Within r2SCAN, TcMgB₄ (space group Pbam, No. 55) is found to have a formation energy of -0.26 eV per atom.
Within r2SCAN, of the electrons alone, at long wavelengths, calcium magnesium nitride (space group P3̄m1, No. 164) is found to have a refr. index of 2.272 and a linear birefringence of 0.094.
Within r2SCAN+rVV10, Sn₆CdBa₄ (space group P6̄m2, No. 187) is found to have a formation energy of -0.70 eV per atom.
Within HSE06, MgPdTe (space group F-43m) is found to have a theoretical bandgap energy of 0.00 eV.